r²SCAN-D4/SMD//B3LYP-D4 with no outer waters run on aqueous conversion of [Ag(H2O)5]⁺ (trigonal bipyramidal, singlet) to [Ag(H2O)3]⁺ (trigonal planar, singlet), balanced with H2O(l) (remark: not checked against measurements; a structure keeps a stray imaginary mode) finished: ΔG⦵ at 25 °C = 1.0 kJ/mol
ωB97M-V/SMD//B3LYP-D4 with 12 explicit outer waters and a learned potential's vibrations run on aqueous conversion of [Bi(C2O4)(H2O)6]⁺ (dodecahedral, singlet, ligand bound by 2 carboxyl O) to [Bi(C2O4)(H2O)5]⁺ (capped trigonal prismatic, singlet, ligand bound by 2 carboxyl O), balanced by liquid water; ligand, in any protonation state: oxalate (remark: not checked against measurements; unsure by about 10 kJ/mol) finished: ΔG⦵ at 25 °C = 10.0 kJ/mol
ωB97M-V/SMD//B3LYP-D4 with no outer waters run on aqueous conversion of [Cu(H2NSO3)(H2O)3] (roughly tetrahedral, singlet, ligand bound by 1 amide N) to [Cu(H2NSO3)(H2O)2] (T-shaped, singlet, ligand bound by 1 amide N), balanced by liquid water; ligand, in any protonation state: sulfamate (remark: not checked against measurements) finished: ΔG⦵ at 25 °C = -5.1 kJ/mol
r²SCAN-D4/SMD//B3LYP-D4 with no outer waters run on aqueous conversion of [Zn(C6H5O7)(OH)(H2O)]²⁻ (distorted trigonal bipyramidal, singlet, ligand bound by 1 alcohol OH and 2 carboxyl O, protonated at coordinated alcohol O) to [Zn(C6H5O7)(OH)]²⁻ (tetrahedral, singlet, ligand bound by 1 alcohol OH and 2 carboxyl O, protonated at coordinated alcohol O), balanced by liquid water; ligand, in any protonation state: citrate (remark: not checked against measurements) finished: ΔG⦵ at 25 °C = 0.3 kJ/mol
r²SCAN-D4/SMD//B3LYP-D4 with no outer waters run on aqueous conversion of [Cu(NH3)4(H2O)2]²⁺ (octahedral, doublet) to [Cu(NH3)4]²⁺ (square planar, doublet), balanced with H2O(l) (remark: not checked against measurements) finished: ΔG⦵ at 25 °C = 2.6 kJ/mol
ωB97M-V/SMD//B3LYP-D4 with no outer waters run on aqueous conversion of [Y(OH)3(H2O)4] (capped octahedral, singlet) to [Y(OH)3(H2O)2] (trigonal bipyramidal, singlet), balanced with H2O(l) (remark: not checked against measurements) finished: ΔG⦵ at 25 °C = -3.0 kJ/mol
ωB97M-V/SMD//B3LYP-D4 with no outer waters run on aqueous conversion of [In(C2H4NO2)2(H2O)2]⁺ (octahedral, singlet, ligand bound by 2 amine N and 2 carboxyl O) to [In(C2H4NO2)(C2H5NO2)(OH)(H2O)2]⁺ (octahedral, singlet, ligand bound by 1 amine N and 2 carboxyl O, protonated at amine N), balanced by liquid water; ligand, in any protonation state: glycinate (remark: not checked against measurements) finished: ΔG⦵ at 25 °C = 19.8 kJ/mol
LC-ωPBE-D3(BJ)/SMD//B3LYP-D4 with no outer waters run on the aqueous conversion of [Sc(NO3)(H2O)5]²⁺ (pentagonal bipyramidal, singlet, ligand bound by 2 O) to [Sc(NO3)(H2O)6]²⁺ (square antiprismatic, singlet, ligand bound by 2 O), balanced by liquid water; ligand, in any protonation state: nitrate (remark: not checked against measurements) finished: ΔG⦵ at 25 °C = 19.1 kJ/mol
ωB97M-V/SMD//B3LYP-D4 with no outer waters run on aqueous conversion of [Cu(C2H2N3)(H2O)4]⁺ (square pyramidal, doublet, ligand bound by 1 ring N) to [Cu(C2H2N3)(H2O)5]⁺ (octahedral, doublet, ligand bound by 1 ring N), balanced by liquid water; ligand, in any protonation state: 1,2,3-triazole (remark: not checked against measurements) finished: ΔG⦵ at 25 °C = 0.7 kJ/mol
ωB97M-V/SMD//B3LYP-D4 with no outer waters run on aqueous conversion of [MoO3(C2H3O2)(C2H4O2)]⁻ (distorted octahedral, singlet, ligand bound by 3 carboxyl O, protonated at carboxyl O) to [MoO2(C2H3O2)2(OH)(H2O)]⁻ (octahedral, singlet, ligand bound by 2 carboxyl O), balanced by liquid water; ligand, in any protonation state: acetate (remark: not checked against measurements) finished: ΔG⦵ at 25 °C = 12.9 kJ/mol
LC-ωPBE-D3(BJ)/SMD//B3LYP-D4 with no outer waters run on aqueous conversion of [Ta(C4H3O6)(OH)3]⁻ (distorted octahedral, singlet, ligand bound by 1 alcohol O and 2 carboxyl O, protonated at alcohol O) to [Ta(C4H4O6)(OH)4]⁻ (octahedral, singlet, ligand bound by 1 alcohol O and 1 carboxyl O, protonated at alcohol O and carboxyl O), balanced by liquid water; ligand, in any protonation state: L-tartrate (remark: not checked against measurements) finished: ΔG⦵ at 25 °C = 21.3 kJ/mol
ωB97M-V/SMD//B3LYP-D4 with no outer waters run on the aqueous conversion of [Fe(NO3)2(H2O)4]⁺ (octahedral, sextet, ligand bound by 2 O) to [Fe(NO3)2(H2O)4]⁺ (dodecahedral, sextet, ligand bound by 4 O), ligand, in any protonation state: nitrate (remark: not checked against measurements) finished: ΔG⦵ at 25 °C = 2.0 kJ/mol
ωB97M-V/SMD//B3LYP-D4 with 12 explicit outer waters and a learned potential's vibrations run on the aqueous conversion of [Fe(C6H4O2)(OH)(H2O)3] (octahedral, sextet, ligand bound by 2 phenolic O) to [Fe(C6H5O2)(OH)2(H2O)3] (octahedral, sextet, ligand bound by 1 phenolic O, protonated at phenolic O), balanced by liquid water; ligand, in any protonation state: catecholate (remark: not checked against measurements; unsure by about 10 kJ/mol) finished: ΔG⦵ at 25 °C = 25.0 kJ/mol
LC-ωPBE-D3(BJ)/SMD//B3LYP-D4 with no outer waters run on aqueous conversion of [Y(C6H4O2)(H2O)7]⁺ (capped square antiprismatic, singlet, ligand bound by 2 phenolic O) to [Y(C6H4O2)(H2O)5]⁺ (pentagonal bipyramidal, singlet, ligand bound by 2 phenolic O), balanced by liquid water; ligand, in any protonation state: catecholate (remark: not checked against measurements) finished: ΔG⦵ at 25 °C = -24.5 kJ/mol
LC-ωPBE-D3(BJ)/SMD//B3LYP-D4 with no outer waters run on aqueous conversion of [Co(C2H3O2)(H2O)5]⁺ (octahedral, quartet, ligand bound by 1 carboxyl O) to [Co(C2H3O2)(H2O)4]⁺ (octahedral, quartet, ligand bound by 2 carboxyl O), balanced by liquid water; ligand, in any protonation state: acetate (remark: not checked against measurements) finished: ΔG⦵ at 25 °C = -2.8 kJ/mol
ωB97M-V/SMD//B3LYP-D4 with 12 explicit outer waters and a learned potential's vibrations run on aqueous conversion of [In(OH)(H2O)5]²⁺ (octahedral, singlet) to [In(OH)(H2O)6]²⁺ (pentagonal bipyramidal, singlet), balanced with H2O(l) (remark: not checked against measurements; unsure by about 10 kJ/mol) finished: ΔG⦵ at 25 °C = 24.0 kJ/mol
ωB97M-V/SMD//B3LYP-D4 with no outer waters run on aqueous conversion of [Cu(C7H5O2)(H2O)5]⁺ (octahedral, doublet, ligand bound by 1 carboxyl O) to [Cu(C7H5O2)(H2O)3]⁺ (square pyramidal, doublet, ligand bound by 2 carboxyl O), balanced by liquid water; ligand, in any protonation state: benzoate (remark: not checked against measurements) finished: ΔG⦵ at 25 °C = 4.2 kJ/mol
r²SCAN-D4/SMD//B3LYP-D4 with no outer waters run on aqueous conversion of [Pd(C6H4N3)(H2O)3]⁺ (square planar, singlet, ligand bound by 1 ring N) to [Pd(C6H5N3)(OH)(H2O)2]⁺ (square planar, singlet, ligand bound by 1 ring N, protonated at ring N), balanced by liquid water; ligand, in any protonation state: benzotriazole (remark: not checked against measurements) finished: ΔG⦵ at 25 °C = -6.3 kJ/mol
r²SCAN-D4/SMD//B3LYP-D4 with no outer waters run on aqueous conversion of [ZrF(OH)4(H2O)]⁻ (distorted octahedral, singlet) to [ZrF(OH)4]⁻ (trigonal bipyramidal, singlet), balanced with H2O(l) (remark: not checked against measurements) finished: ΔG⦵ at 25 °C = 8.4 kJ/mol
r²SCAN-D4/SMD//B3LYP-D4 with no outer waters run on the aqueous conversion of [VF4(H2O)2]⁻ (octahedral, triplet) to [VF4(H2O)]⁻ (trigonal bipyramidal, triplet), balanced by liquid water (remark: not checked against measurements) finished: ΔG⦵ at 25 °C = 8.9 kJ/mol
PBE0-D3(BJ)/SMD//B3LYP-D4 with no outer waters run on aqueous conversion of [La(HO2)2(H2O)5]⁺ (distorted tricapped trigonal prismatic, singlet, ligand bound by 2 O and 2 OH, protonated at coordinated O ×2) to [La(HO2)2(H2O)4]⁺ (dodecahedral, singlet, ligand bound by 2 O and 2 OH, protonated at coordinated O ×2), balanced by liquid water; ligand, in any protonation state: peroxide (remark: not checked against measurements) finished: ΔG⦵ at 25 °C = -8.4 kJ/mol
ωB97M-V/SMD//B3LYP-D4 with no outer waters run on the aqueous conversion of [Zr(C2H3O2)(OH)4(H2O)]⁻ (distorted octahedral, singlet, ligand bound by 1 carboxyl O) to [Zr(C2H3O2)(OH)4]⁻ (octahedral, singlet, ligand bound by 2 carboxyl O), balanced by liquid water; ligand, in any protonation state: acetate (remark: not checked against measurements) finished: ΔG⦵ at 25 °C = -0.1 kJ/mol
r²SCAN-D4/SMD//B3LYP-D4 with no outer waters run on aqueous conversion of [Zr(C4H3O6)(OH)(H2O)3] (pentagonal bipyramidal, singlet, ligand bound by 1 alcohol O and 2 carboxyl O, protonated at alcohol O) to [Zr(C4H4O6)(OH)2(H2O)] (octahedral, singlet, ligand bound by 1 alcohol OH and 2 carboxyl O, protonated at alcohol O and coordinated alcohol O), balanced by liquid water; ligand, in any protonation state: L-tartrate (remark: not checked against measurements) finished: ΔG⦵ at 25 °C = 6.4 kJ/mol
LC-ωPBE-D3(BJ)/SMD//B3LYP-D4 with no outer waters run on aqueous conversion of [Fe(C3H3O4)(H2O)5]²⁺ (octahedral, sextet, ligand bound by 1 carboxyl O, protonated at carboxyl O) to [Fe(C3H3O4)(H2O)4]²⁺ (octahedral, sextet, ligand bound by 2 carboxyl O, protonated at carboxyl O), balanced by liquid water; ligand, in any protonation state: malonate (remark: not checked against measurements) finished: ΔG⦵ at 25 °C = -4.2 kJ/mol
ωB97M-V/SMD//B3LYP-D4 with 12 explicit outer waters and a learned potential's vibrations run on aqueous conversion of [CoCl(OH)(H2O)3] (trigonal bipyramidal, quartet) to [CoCl(OH)(H2O)4] (octahedral, quartet), balanced with H2O(l) (remark: not checked against measurements; unsure by about 10 kJ/mol) finished: ΔG⦵ at 25 °C = 0.0 kJ/mol
LC-ωPBE-D3(BJ)/SMD//B3LYP-D4 with no outer waters run on aqueous conversion of [Mg(C6H5O7)(H2O)3]⁻ (octahedral, singlet, ligand bound by 1 alcohol OH and 2 carboxyl O, protonated at coordinated alcohol O) to [Mg(C6H5O7)(H2O)2]⁻ (square pyramidal, singlet, ligand bound by 1 alcohol OH and 2 carboxyl O, protonated at coordinated alcohol O), balanced by liquid water; ligand, in any protonation state: citrate (remark: not checked against measurements) finished: ΔG⦵ at 25 °C = 13.7 kJ/mol
LC-ωPBE-D3(BJ)/SMD//B3LYP-D4 with no outer waters run on aqueous conversion of [Ce(NH2OH)(H2O)7]³⁺ (dodecahedral, doublet, ligand bound by 1 O on N, protonated at amine N) to [Ce(NH2OH)(H2O)8]³⁺ (capped square antiprismatic, doublet, ligand bound by 1 O on N, protonated at amine N), balanced by liquid water; ligand, in any protonation state: hydroxylamine (remark: not checked against measurements) finished: ΔG⦵ at 25 °C = 3.2 kJ/mol
PBE0-D3(BJ)/SMD//B3LYP-D4 with no outer waters run on aqueous conversion of [Hf(C2H3O2)(OH)(H2O)4]²⁺ (pentagonal bipyramidal, singlet, ligand bound by 2 carboxyl O) to [Hf(C2H3O2)(OH)(H2O)5]²⁺ (dodecahedral, singlet, ligand bound by 2 carboxyl O), balanced by liquid water; ligand, in any protonation state: acetate (remark: not checked against measurements) finished: ΔG⦵ at 25 °C = 13.7 kJ/mol
r²SCAN-D4/SMD//B3LYP-D4 with no outer waters run on aqueous conversion of [La(C2H3O2)(H2O)8]²⁺ (tricapped trigonal prismatic, singlet, ligand bound by 1 carboxyl O) to [La(C2H3O2)(H2O)7]²⁺ (dodecahedral, singlet, ligand bound by 1 carboxyl O), balanced by liquid water; ligand, in any protonation state: acetate (remark: not checked against measurements) finished: ΔG⦵ at 25 °C = 7.6 kJ/mol
r²SCAN-D4/SMD//B3LYP-D4 with no outer waters run on aqueous conversion of [MnCl4(H2O)2]⁻ (octahedral, quintet) to [MnCl4(H2O)]⁻ (square pyramidal, quintet), balanced with H2O(l) (remark: not checked against measurements) finished: ΔG⦵ at 25 °C = -2.9 kJ/mol
PBE0-D3(BJ)/SMD//B3LYP-D4 with no outer waters run on the aqueous conversion of [Zr(HPO4)(OH)2(H2O)3] (pentagonal bipyramidal, singlet, ligand bound by 2 phosphoryl O, protonated at phosphoryl O) to [Zr(H2PO4)(OH)3(H2O)2] (octahedral, singlet, ligand bound by 1 phosphoryl O, protonated at phosphoryl O ×2), balanced by liquid water; ligand, in any protonation state: phosphate (remark: not checked against measurements) finished: ΔG⦵ at 25 °C = -6.2 kJ/mol
r²SCAN-D4/SMD//B3LYP-D4 with no outer waters run on aqueous conversion of [Cu(C2H7NO)(OH)(H2O)2]⁺ (square pyramidal, doublet, ligand bound by 1 alcohol OH and 1 amine N, protonated at coordinated alcohol O) to [Cu(C2H6NO)(H2O)3]⁺ (square pyramidal, doublet, ligand bound by 1 alcohol O and 1 amine N), balanced by liquid water; ligand, in any protonation state: ethanolamine (remark: not checked against measurements) finished: ΔG⦵ at 25 °C = -7.1 kJ/mol